hafnium oxide [Pca2₁], complex formed by a La dopant on a Hf site and a N dopant on an O site, lowest-energy configuration for each charge state; DFT (r2SCAN) (remark: not checked against measurements); relaxation volume at charge +2, Fermi level at the top of the valence band 15.9 Å³; trace of the relaxation volume tensor for q = +2, EF at the CBM 19.4 Å³; strain derivative of the defect formation energy, dE_f/dε, for biaxial tension in the (001) plane, q = +2, EF at the VBM -213 meV/%; strain derivative of the defect formation energy under uniaxial tension along [100], charge state +2, Fermi level at the VBM -120 meV/%
substitutional chlorine impurity (Cl_O) in an amorphous oxide of In and Zn in the atomic ratio 1:3, on a fourfold O site with Zn (1.92, 2.15 Å) and In (2.17, 2.43 Å) neighbors in the pristine host, Fermi energy at the conduction band edge, with respect to ½Cl₂ and ½O₂; DFT (r2SCAN) (remark: a learned potential made the glass; not checked against measurements; one site in one model; includes a lasting rearrangement of the glass); defect formation energy E^f[X^q] for q = +1 0.98 eV
amorphous In-Ga-O with In:Ga = 1:1, O atom (bonded to 4 In at 2.12 to 2.26 Å), pristine, quenched model 5; r2SCAN with semicore states (remark: such values missed their lab check; a learned potential made the glass; the sign means little, as η is near 1); ¹⁷O NMR quadrupolar coupling parameter C_Q 2.66 MHz
h-BN-like ZnO with 8.33% Ga and 4.17% compensating vacancies on the cation sublattice, constrained to be planar, fully relaxed Zn₄₂Ga₄O₄₈ supercell, one special quasi-random structure; DFT (LDA) (remark: the same calculation in HSE06 missed its lab check); computed band-gap energy (counting any defect levels) 0.98 eV
parallel CdI₂-type ZnCl₂-on-HfS₂ bilayer in AbC AbC registry, anion positions in capital letters, lowest plane first, strained to remove the lattice mismatch; r2SCAN+rVV10 (remark: not checked against measurements); interlayer distance between facing atomic planes 3.064 Å; electrostatic potential difference (vacuum above minus vacuum below) 75.2 mV; interlayer shear mode frequency in the rigid-layer approximation 17.2 cm-1; out-of-plane rigid-layer mode frequency 34.3 cm-1; electron transfer from the bottom layer to the top layer -1.92 ×10¹² cm⁻²
interstitial C near the nitrided SiO₂/4H-SiC(112̄0) interface, 0.9 Å into amorphous SiO₂ from interface 2, bonded to 1 N at charge +2 and to 1 H + 1 O + 2 Si at charge -2; hybrid DFT (HSE06) (remark: one site in one model; the defect moves or rebonds away from this site; this method missed its lab check); ε(0/-1) − E_VBM, 4H-SiC 2.92 eV; E_CBM − ε(0/-1) in 4H-SiC 0.22 eV; trap energy ET − EV for the 0/-1 transition, with respect to the a-SiO₂ valence band 5.51 eV; depth of the (0/-1) defect level below the conduction band edge of amorphous SiO₂ 1.96 eV
amorphous Ga-Zn-O with Ga:Zn = 1:2, O atom (bonded to 1 Ga and 3 Zn; 2.88 Å from the defect) at interstitial H (charge -1; as a hydroxyl; nearest metals Ga at 2.3 Å, Zn at 2.4 Å, Zn at 2.6 Å, Zn at 2.7 Å and Zn at 3.0 Å); HSE06 on r2SCAN geometries (remark: such values missed their lab check; a learned potential made the glass; metals trap two of the electrons, and in HSE06 such forms are almost never as stable as charge +1; includes a lasting rearrangement of the glass); ¹⁷O NMR quadrupolar coupling parameter C_Q -3.04 MHz
amorphous In-Ga-O with In:Ga = 1:2, O atom (bonded to 2 In and 1 Ga at 1.85 to 2.20 Å), pristine, quenched model 7; r2SCAN with semicore states (remark: such values missed their lab check; a learned potential made the glass); ¹⁷O NMR quadrupolar coupling parameter C_Q 4.66 MHz
niobium trialuminide [I4/mmm], complex formed by O at an interstitial site and an Al monovacancy, V_Al on the 2b site, D0₂₂ type; DFT (r2SCAN); ΔV_rel, 256-site supercell 6.8 Å³; shortest defect–Al distance 1.76 Å; O defect to vacant-site-center distance 2.17 Å
non-crystalline WO₃, reaction W-O + HBr → W-Br + H-O of one molecule with one W-O bond, for one representative 1.91 Å W–O bond, attacked W coordinated by 5 O, leaving O by 2 W, W–O–W angle 108°; r2SCAN on r2SCAN+rVV10 geometries (remark: the same calculation in r2SCAN+rVV10 missed its lab check on reaction energies; a learned potential made the glass; its cells are open ones, with large voids; the search is unsure in glasses with a metal; the attacked bond doesn't fully break); ΔEr with respect to the isolated gas molecule and the empty glass host (exothermic if < 0) -0.16 eV
amorphous In-Ga-Zn oxide (In:Ga:Zn = 1:2:1), Zn atom (bonded to 3 O; to 4 O without the defect; 2.60 Å from the defect) at interstitial H (charge -1; as H on metal; nearest metals Ga at 1.6 Å, Zn at 2.2 Å, Zn at 2.6 Å, Ga at 3.1 Å and Ga at 3.2 Å); DFT (r2SCAN) (remark: such values missed their lab check; a learned potential made the glass; usually not the lowest form at this charge; includes a lasting rearrangement of the glass); ⁶⁷Zn quadrupolar coupling constant C_Q 45.2 MHz; asymmetry parameter of the nuclear quadrupole interaction 0.15
amorphous In-Ga-O with In:Ga = 2:1, O atom (bonded to 2 In and 1 Ga; 2.90 Å from the defect) at an O vacancy holding one H (charge +1; as H on metal; the missing O was bonded to 2 In and 1 Ga; nearest metals Ga at 1.9 Å, In at 2.1 Å, In at 2.7 Å, In at 3.3 Å and In at 3.5 Å); DFT (r2SCAN) (remark: not checked against measurements; a learned potential made the glass; without the cell's charged background, about 0.2 eV higher per unit of positive charge; with the core hole its sign may differ); initial-state chemical shift of the O 1s binding energy from its mean in the defect-free film 0.16 eV; O 1s binding energy shift in the initial-state approximation, relative to the same atom without the defect 0.19 eV
NaTaO₃ (perovskite), P21/c phase, (111) film, biaxial strain of +2%, a ≤ b ≤ c in pseudocubic notation; PBEsol on r2SCAN+rVV10 geometries (remark: this method missed its lab check); ion-clamped dielectric constant in the a direction 5.31; optical dielectric constant along the b axis 5.31; ε∞ (E ∥ c) 5.32
amorphous SiO₂ slab bearing 4.1 OH per square nanometer of surface, band of the antisymmetric Si-O stretch of OH bonded to Si (mixed with the bend of OH bonded to Si; one mode per cell) at the reacting site after the step O-H* + SiMe3Cl → O-SiMe3* + HCl, 1.5 nm² per periodic cell; DFT-PBEsol (remark: one small patch, and a learned potential made the glass; the product may have lower forms); ⟨d⟩ of the stretching bonds 1.613 Å
amorphous In-Zn-O with In:Zn = 1:2, Zn atom (bonded to 4 O; 3.93 Å from the defect) at an O vacancy with two H 4.1 and 4.2 Å away (charge 0; as two H on metals; the missing O was bonded to 4 In; the metals nearest to the vacant site are In at 2.3 Å, In at 2.6 Å, In at 2.6 Å, In at 2.8 Å and Zn at 3.0 Å); DFT (r2SCAN) (remark: such values missed their lab check; a learned potential made the glass); ⁶⁷Zn quadrupolar coupling constant C_Q 22.5 MHz; asymmetry parameter of the nuclear quadrupole interaction 0.89
beta-Ga2O3 [C2/m], S on O's site next to a vacancy of O, on the O site with 3 Ga neighbours at a mean 1.91 Å and the O site with 3 Ga neighbours at a mean 1.87 Å, net spin 1 μB at charge +1 and 0 μB at charge 0, in a metastable form at charge +1; DD-r2SCAN (remark: one charge is never the lowest (negative U); the host also self-traps holes; such values missed their lab check); Eem^vert (h⁺ capture, initial q = 0) 1.57 eV; E_abs for hole photoemission to the valence band from q = +1 (vertical) 4.15 eV